Computed values

$\mathrm{V_{Pb}}^{0}$ (site 1 of 4) in Pb$_6$CdSnS$_8$ (P2/m) (32 atoms per supercell, pure elements as reference) was studied in rev-vdW-DF2 (remark: doubtful: it includes the strain energy of another functional's geometry), where its formation energy equals 1.87 eV.